Compound	System	Method	Remark	Result
regular Si-O bond near the interface of SiO2 on Si(001)	0.7 Å into the amorphous SiO2 from interface 1, total charge 0, reaction: among the atoms of Si-O + H2, a step that breaks H-H and forms Si-H and O-H	r²SCAN + transition-state theory with a kT/h prefactor	one path at one site in one model; a more direct path may be much lower; not checked against measurements	log₁₀ of the forward reaction rate (s⁻¹) including zero-point energy at 125 °C -16.6; log₁₀ of the forward reaction rate (s⁻¹) including zero-point energy at 400 °C -4.3; decadic logarithm of the ZPVE-corrected rate constant of the reverse reaction in s⁻¹ at 125 °C 7.4; decadic logarithm of the ZPVE-corrected rate constant of the reverse reaction in s⁻¹ at 400 °C 9.9
O vacancy near the interface of amorphous Al2O3 on the (001) surface of bixbyite In2O3	0.0 Å into the bixbyite In2O3 from interface 1, total charge +1, reaction: H in the O vacancy → the vacancy + H on a nearby anion	HISS + transition-state theory with a kT/h prefactor	one path at one site in one model; not checked against measurements	log₁₀ of the forward reaction rate (s⁻¹) including zero-point energy at 125 °C -14.0; log₁₀ of the forward reaction rate (s⁻¹) including zero-point energy at 400 °C -2.8
an O vacancy near the interface of amorphous HfO2 on amorphous InGaZnO4	1.5 Å into the amorphous HfO2 from interface 2, total charge +2, reaction: among the atoms of H in the O vacancy + H on a nearby anion, a step that breaks Hf-O, Hf-O, Hf-O and O-H and forms Hf-O, Hf-O and O-H	r²SCAN + transition-state theory with a kT/h prefactor	one path at one site in one model; a more direct path may be much lower; not checked against measurements	log₁₀ of the forward reaction rate (s⁻¹) including zero-point energy at 125 °C -3.1; log₁₀ of the forward reaction rate (s⁻¹) including zero-point energy at 400 °C 3.7; decadic logarithm of the ZPVE-corrected rate constant of the reverse reaction in s⁻¹ at 125 °C -2.6; decadic logarithm of the ZPVE-corrected rate constant of the reverse reaction in s⁻¹ at 400 °C 4.0
Si3≡Si• dangling bond near the Si2N2O/Si(001) interface	1.0 Å into the Si from interface 2, total charge -1, reaction: Si-H + H in a bond of the channel → bare Si + H2	r²SCAN + transition-state theory with a kT/h prefactor	one path at one site in one model; the bonds that change differ from those named; the same calculation in HSE06 missed its lab check	log₁₀ of the forward reaction rate (s⁻¹) including zero-point energy at 125 °C -11.5; log₁₀ of the forward reaction rate (s⁻¹) including zero-point energy at 400 °C -1.3
an O vacancy near the interface of HfO2/SiO2 on Si0.75Ge0.25(001) strained to Si	0.3 Å into the Si0.75Ge0.25 from interface 1, the upper (001) face of Si0.75Ge0.25 against SiO2, total charge 0, reaction: Si-Si + NH3 → Si-NH2 + H-Si	RPBE + transition-state theory with a kT/h prefactor	one path at one site in one model; not checked against measurements	log₁₀ of the forward reaction rate (s⁻¹) including zero-point energy at 125 °C -32.3; log₁₀ of the forward reaction rate (s⁻¹) including zero-point energy at 400 °C -13.6; decadic logarithm of the ZPVE-corrected rate constant of the reverse reaction in s⁻¹ at 125 °C -1.9; decadic logarithm of the ZPVE-corrected rate constant of the reverse reaction in s⁻¹ at 400 °C 4.4
regular Ga-O bond near the a-HfO2/a-InGa3Zn2O8 interface	2.2 Å into the amorphous InGa3Zn2O8 from interface 1, total charge 0, reaction: Ga-O + H2 → Ga-H + H-O	HSE06 + transition-state theory with a kT/h prefactor	one path at one site in one model; the bonds that change differ from those named; not checked against measurements	log₁₀ of the forward reaction rate (s⁻¹) including zero-point energy at 125 °C -3.3; log₁₀ of the forward reaction rate (s⁻¹) including zero-point energy at 400 °C 3.5; decadic logarithm of the ZPVE-corrected rate constant of the reverse reaction in s⁻¹ at 125 °C -4.1; decadic logarithm of the ZPVE-corrected rate constant of the reverse reaction in s⁻¹ at 400 °C 3.1
Ga DB backed by three N atoms near the GaN(0001)/Al2SiO5 interface	0.9 Å into the GaN from interface 1, the Ga face, (0001), of GaN against Al2SiO5, total charge 0, reaction: Ga• + H2 → Ga-H + H	LC-ωPBE + transition-state theory with a kT/h prefactor	one path at one site in one model; the released atom ends up bonded, not free; not checked against measurements	log₁₀ of the forward reaction rate (s⁻¹) including zero-point energy at 125 °C 8.5; log₁₀ of the forward reaction rate (s⁻¹) including zero-point energy at 400 °C 10.5
a Si dangling bond (backed by two Si and one O) near the interface of Al2O3 on Si(001)	0.6 Å into the Si from interface 1, the upper (001) face of Si against Al2O3, total charge 0, reaction: Si-H → H in one of that atom's back bonds	HSE06 + transition-state theory with a kT/h prefactor	one path at one site in one model; this method missed its lab check	log₁₀ of the forward reaction rate (s⁻¹) including zero-point energy at 125 °C -12.5; log₁₀ of the forward reaction rate (s⁻¹) including zero-point energy at 400 °C -1.9
Si dangling bond with back-bonds to two Si and one O near the interface between SiO2 and Si0.75Ge0.25(001) pseudomorphic to Si	0.7 Å into the Si0.75Ge0.25 from interface 2, total charge 0, reaction: Si-H + H′2 → Si-H′ + HH′	r²SCAN + transition-state theory with a kT/h prefactor	one path at one site in one model; the same calculation in HSE06 missed its lab check	log₁₀ of the forward reaction rate (s⁻¹) including zero-point energy at 125 °C -4.9; log₁₀ of the forward reaction rate (s⁻¹) including zero-point energy at 400 °C 2.6
an O vacancy near the interface of amorphous HfO2 on amorphous In2O3	0.6 Å into the amorphous In2O3 from interface 1, total charge +2, reaction: H in the O vacancy + H on a nearby anion → the vacancy + H2	HISS + transition-state theory with a kT/h prefactor	one path at one site in one model; the reactants have a lower arrangement; not checked against measurements	log₁₀ of the forward reaction rate (s⁻¹) including zero-point energy at 125 °C 3.2; log₁₀ of the forward reaction rate (s⁻¹) including zero-point energy at 400 °C 7.4
near-interface dangling-bond defect on a C atom bonded to three Si atoms, in SiO2 on the polar (0001)/(000-1) surfaces of 4H-SiC	0.8 Å into the 4H-SiC from interface 2, the C face, (000-1), of 4H-SiC against SiO2, total charge 0, reaction: C• + HF → C-F + H	r²SCAN + transition-state theory with a kT/h prefactor	one path at one site in one model; not checked against measurements	log₁₀ of the forward reaction rate (s⁻¹) including zero-point energy at 125 °C -18.5; log₁₀ of the forward reaction rate (s⁻¹) including zero-point energy at 400 °C -5.4; decadic logarithm of the ZPVE-corrected rate constant of the reverse reaction in s⁻¹ at 125 °C 3.4; decadic logarithm of the ZPVE-corrected rate constant of the reverse reaction in s⁻¹ at 400 °C 7.5
vacant O site near the amorphous HfO2/monolayer WS2 interface	3.2 Å into the amorphous HfO2 from interface 1, total charge +1, reaction: H in the O vacancy → the vacancy + H on a nearby anion	HSE06+D3(BJ) + transition-state theory with a kT/h prefactor	one path at one site in one model; not checked against measurements	log₁₀ of the forward reaction rate (s⁻¹) including zero-point energy at 125 °C -17.3; log₁₀ of the forward reaction rate (s⁻¹) including zero-point energy at 400 °C -4.7
near-interface oxygen vacancy in a-SiO2/a-InGaZnO4, structural model 2	3.4 Å into the amorphous InGaZnO4 from interface 2, total charge +2, reaction: H in the O vacancy + H on a nearby anion → the vacancy + H2	r²SCAN + transition-state theory with a kT/h prefactor	one path at one site in one model; not checked against measurements	log₁₀ of the forward reaction rate (s⁻¹) including zero-point energy at 125 °C -5.8; log₁₀ of the forward reaction rate (s⁻¹) including zero-point energy at 400 °C 2.1
Ge DB backed by three Ge atoms near the Ge(001)/GeO2 interface, interface model 2	0.2 Å into the Ge from interface 2, total charge 0, reaction: Ge• + H2 → Ge-H + H	HISS + transition-state theory with a kT/h prefactor	one path at one site in one model; the released atom ends up bonded, not free; not checked against measurements	log₁₀ of the forward reaction rate (s⁻¹) including zero-point energy at 125 °C -2.4; log₁₀ of the forward reaction rate (s⁻¹) including zero-point energy at 400 °C 4.1; decadic logarithm of the ZPVE-corrected rate constant of the reverse reaction in s⁻¹ at 125 °C -2.3; decadic logarithm of the ZPVE-corrected rate constant of the reverse reaction in s⁻¹ at 400 °C 4.2
O vacancy near the interface of SiO2 on relaxed Si0.25Ge0.75(001)	0.1 Å into the Si0.25Ge0.75 from interface 1, total charge 0, reaction: Si-Si + H2O → Si-OH + H-Si	r²SCAN + transition-state theory with a kT/h prefactor	one path at one site in one model; not checked against measurements	log₁₀ of the forward reaction rate (s⁻¹) including zero-point energy at 125 °C -11.2; log₁₀ of the forward reaction rate (s⁻¹) including zero-point energy at 400 °C -1.1; decadic logarithm of the ZPVE-corrected rate constant of the reverse reaction in s⁻¹ at 125 °C -9.2; decadic logarithm of the ZPVE-corrected rate constant of the reverse reaction in s⁻¹ at 400 °C 0.1
an N dangling bond (backed by two Si) near the interface of Si3N4 on the polar faces of Al0.25Ga0.75N	1.8 Å into the amorphous Si3N4 from interface 2, the N face, (000-1), of Al0.25Ga0.75N against Si3N4, total charge 0, reaction: among the atoms of N• + H2, a step that breaks N-H and N-H and forms N-Si, N-H and Si-H	HSE06 + transition-state theory with a kT/h prefactor	one path at one site in one model; a more direct path may be much lower; the dangling bond's spin starts on another atom; more than one step, with one saddle converged; not checked against measurements	log₁₀ of the forward reaction rate (s⁻¹) including zero-point energy at 125 °C -13.2; log₁₀ of the forward reaction rate (s⁻¹) including zero-point energy at 400 °C -2.3
vacant O site near the amorphous SiO2/monolayer MoS2 interface	2.5 Å into the amorphous SiO2 from interface 1, total charge +1, reaction: Si-H-Si → Si-Si + H on a nearby anion	r²SCAN+rVV10 + transition-state theory with a kT/h prefactor	one path at one site in one model; may include a change elsewhere in the stack; not checked against measurements	log₁₀ of the forward reaction rate (s⁻¹) including zero-point energy at 125 °C -21.7; log₁₀ of the forward reaction rate (s⁻¹) including zero-point energy at 400 °C -7.4
regular O atom near the interface of amorphous Al2O3 on ZnO(11-20)	2.1 Å into the amorphous Al2O3 from interface 1, total charge +1, reaction: O-H → H on another O, sought towards the channel's middle	HSE06 + transition-state theory with a kT/h prefactor	one path at one site in one model; the bonds that change differ from those named; not checked against measurements	log₁₀ of the forward reaction rate (s⁻¹) including zero-point energy at 125 °C -5.8; log₁₀ of the forward reaction rate (s⁻¹) including zero-point energy at 400 °C 2.1; decadic logarithm of the ZPVE-corrected rate constant of the reverse reaction in s⁻¹ at 125 °C -6.8; decadic logarithm of the ZPVE-corrected rate constant of the reverse reaction in s⁻¹ at 400 °C 1.5
Si dangling bond back-bonded to two N and one O near the Si4O5N2/Si(001) interface	4.1 Å into the amorphous Si4O5N2 from interface 1, total charge 0, reaction: Si-Cl + H2O → Si-OH + HCl	r²SCAN+rVV10 + transition-state theory with a kT/h prefactor	one path at one site in one model; an end point may not be fully relaxed; the path dips below its start; not checked against measurements	log₁₀ of the forward reaction rate (s⁻¹) including zero-point energy at 125 °C 4.3; log₁₀ of the forward reaction rate (s⁻¹) including zero-point energy at 400 °C 8.1
N3≡Si• dangling bond near the Si3N4/GaN polar-face interfaces	1.0 Å into the amorphous Si3N4 from interface 2, the N face, (000-1), of GaN against Si3N4, total charge 0, reaction: Si-H + NH3 → Si-NH2 + H2	r²SCAN + transition-state theory with a kT/h prefactor	one path at one site in one model; not checked against measurements	log₁₀ of the forward reaction rate (s⁻¹) including zero-point energy at 125 °C -10.5; log₁₀ of the forward reaction rate (s⁻¹) including zero-point energy at 400 °C -0.7; decadic logarithm of the ZPVE-corrected rate constant of the reverse reaction in s⁻¹ at 125 °C -1.8; decadic logarithm of the ZPVE-corrected rate constant of the reverse reaction in s⁻¹ at 400 °C 4.5
O vacancy in the vicinity of the a-In3GaZn2O8/a-HfO2 interface	1.2 Å into the amorphous In3GaZn2O8 from interface 1, total charge +1, reaction: H in the O vacancy → the vacancy + H on a nearby anion	HSE06 + transition-state theory with a kT/h prefactor	one path at one site in one model; not checked against measurements	log₁₀ of the forward reaction rate (s⁻¹) including zero-point energy at 125 °C 2.4; log₁₀ of the forward reaction rate (s⁻¹) including zero-point energy at 400 °C 6.9
O vacancy near the interface of the (001) face of monoclinic HfO2 on amorphous SiO2	0.2 Å into the monoclinic HfO2 from interface 1, total charge +2, reaction: H in the O vacancy + H on a nearby anion → the vacancy + H2	HSE06 + transition-state theory with a kT/h prefactor	one path at one site in one model; the bonds that change differ from those named; may include a change elsewhere in the stack; more than one step, with one saddle converged; not checked against measurements	log₁₀ of the forward reaction rate (s⁻¹) including zero-point energy at 125 °C -17.3; log₁₀ of the forward reaction rate (s⁻¹) including zero-point energy at 400 °C -4.7; decadic logarithm of the ZPVE-corrected rate constant of the reverse reaction in s⁻¹ at 125 °C -41.0; decadic logarithm of the ZPVE-corrected rate constant of the reverse reaction in s⁻¹ at 400 °C -18.7
oxygen vacancy (V_O) close to the interface of arsenic-terminated In0.5Ga0.5As(001) with Al2O3	1.0 Å into the amorphous Al2O3 from interface 1, the upper As-terminated (001) face of In0.5Ga0.5As against Al2O3, total charge +1, reaction: H in the O vacancy → the vacancy + H on a nearby anion	HISS + transition-state theory with a kT/h prefactor	one path at one site in one model; more than one step, with one saddle converged; not checked against measurements	log₁₀ of the forward reaction rate (s⁻¹) including zero-point energy at 125 °C -14.1; log₁₀ of the forward reaction rate (s⁻¹) including zero-point energy at 400 °C -2.9; decadic logarithm of the ZPVE-corrected rate constant of the reverse reaction in s⁻¹ at 125 °C 7.7; decadic logarithm of the ZPVE-corrected rate constant of the reverse reaction in s⁻¹ at 400 °C 10.0
V_O near the interface of orthorhombic Hf0.5Zr0.5O2 with its (100) face on amorphous SiO2	0.3 Å into the orthorhombic Hf0.5Zr0.5O2 from interface 1, total charge +2, reaction: H in the O vacancy + H on a nearby anion → the vacancy + H2	HISS + transition-state theory with a kT/h prefactor	one path at one site in one model; an end point may not be fully relaxed; more than one step, with one saddle converged; not checked against measurements	log₁₀ of the forward reaction rate (s⁻¹) including zero-point energy at 125 °C 10.0; log₁₀ of the forward reaction rate (s⁻¹) including zero-point energy at 400 °C 11.4
O vacancy in the vicinity of the a-In3GaZn2O8/a-Al2O3 interface	0.4 Å into the amorphous Al2O3 from interface 2, total charge +1, reaction: H in the O vacancy → the vacancy + H on a nearby anion	HSE06 + transition-state theory with a kT/h prefactor	one path at one site in one model; not checked against measurements	log₁₀ of the forward reaction rate (s⁻¹) including zero-point energy at 125 °C -6.9; log₁₀ of the forward reaction rate (s⁻¹) including zero-point energy at 400 °C 1.4
three-coordinated Ge defect (2 × Ge, 1 × O neighbors) near the interface of Ge(001) with Al2O3	0.3 Å into the Ge from interface 2, the lower (001) face of Ge against Al2O3, total charge +1, reaction: among the atoms of Ge-H + H in a bond of the channel, a step that breaks Ge-H, Ge-H, Ge-H and O-Al and forms Ge-H, Ge-Ge and O-H	HSE06 + transition-state theory with a kT/h prefactor	one path at one site in one model; a more direct path may be much lower; not checked against measurements	log₁₀ of the forward reaction rate (s⁻¹) including zero-point energy at 125 °C 9.6; log₁₀ of the forward reaction rate (s⁻¹) including zero-point energy at 400 °C 11.2; decadic logarithm of the ZPVE-corrected rate constant of the reverse reaction in s⁻¹ at 125 °C -17.2; decadic logarithm of the ZPVE-corrected rate constant of the reverse reaction in s⁻¹ at 400 °C -4.6
N dangling bond (backed by two Si) near the interface of Si3N4 on Si(001)	1.6 Å into the amorphous Si3N4 from interface 2, total charge 0, reaction: N-H → bare N + H in a nearby bond	HSE06 + transition-state theory with a kT/h prefactor	one path at one site in one model; not checked against measurements	log₁₀ of the forward reaction rate (s⁻¹) including zero-point energy at 125 °C -25.0; log₁₀ of the forward reaction rate (s⁻¹) including zero-point energy at 400 °C -9.3
Si dangling bond back-bonded to two Si and one O near the interface of the HfO2/SiO2/Si(001) stack	0.5 Å into the Si from interface 4, the lower (001) face of Si against SiO2, total charge 0, reaction: among the atoms of Si-H + HF, a step that breaks Si-H, O-H and Hf-F and forms Si-F, Hf-H and H-H	RPBE + transition-state theory with a kT/h prefactor	one path at one site in one model; a more direct path may be much lower; the start differs between HSE06 and r2SCAN; not checked against measurements	log₁₀ of the forward reaction rate (s⁻¹) including zero-point energy at 125 °C -4.8; log₁₀ of the forward reaction rate (s⁻¹) including zero-point energy at 400 °C 2.7
vacant O site near the interface of SiO2 on both polar faces of Al0.25Ga0.75N	1.0 Å into the amorphous SiO2 from interface 1, the metal face, (0001), of Al0.25Ga0.75N against SiO2, total charge +1, reaction: H in the O vacancy → the vacancy + H on a nearby anion	HSE06 + transition-state theory with a kT/h prefactor	one path at one site in one model; not checked against measurements	log₁₀ of the forward reaction rate (s⁻¹) including zero-point energy at 125 °C -10.1; log₁₀ of the forward reaction rate (s⁻¹) including zero-point energy at 400 °C -0.5
Ga DB backed by three N atoms near the Al0.25Ga0.75N(0001)/Al2O3 interface	0.9 Å into the Al0.25Ga0.75N from interface 1, the Ga face, (0001), of Al0.25Ga0.75N against Al2O3, total charge 0, reaction: Ga-H + H′2 → Ga-H′ + HH′	r²SCAN + transition-state theory with a kT/h prefactor	one path at one site in one model; not checked against measurements	log₁₀ of the forward reaction rate (s⁻¹) including zero-point energy at 125 °C -0.5; log₁₀ of the forward reaction rate (s⁻¹) including zero-point energy at 400 °C 5.2; decadic logarithm of the ZPVE-corrected rate constant of the reverse reaction in s⁻¹ at 125 °C -5.2; decadic logarithm of the ZPVE-corrected rate constant of the reverse reaction in s⁻¹ at 400 °C 2.4
O vacancy in the vicinity of the a-InGaZn4O7/a-Al2O3 interface	1.0 Å into the amorphous InGaZn4O7 from interface 1, total charge +2, reaction: H in the O vacancy + H on a nearby anion → the vacancy + H2	HSE06 + transition-state theory with a kT/h prefactor	one path at one site in one model; not checked against measurements	log₁₀ of the forward reaction rate (s⁻¹) including zero-point energy at 125 °C 3.0; log₁₀ of the forward reaction rate (s⁻¹) including zero-point energy at 400 °C 7.3; decadic logarithm of the ZPVE-corrected rate constant of the reverse reaction in s⁻¹ at 125 °C 4.9; decadic logarithm of the ZPVE-corrected rate constant of the reverse reaction in s⁻¹ at 400 °C 8.4
interfacial Ge dangling bond (Si₂Ge back-bonds) at SiO2 on unstrained Si0.5Ge0.5(001)	1.4 Å into the Si0.5Ge0.5 from interface 1, total charge 0, reaction: Ge• + H2 → Ge-H + H	r²SCAN + transition-state theory with a kT/h prefactor	one path at one site in one model; the released atom ends up bonded, not free; the same calculation in HSE06 missed its lab check	log₁₀ of the forward reaction rate (s⁻¹) including zero-point energy at 125 °C -1.9; log₁₀ of the forward reaction rate (s⁻¹) including zero-point energy at 400 °C 4.4; decadic logarithm of the ZPVE-corrected rate constant of the reverse reaction in s⁻¹ at 125 °C 3.5; decadic logarithm of the ZPVE-corrected rate constant of the reverse reaction in s⁻¹ at 400 °C 7.6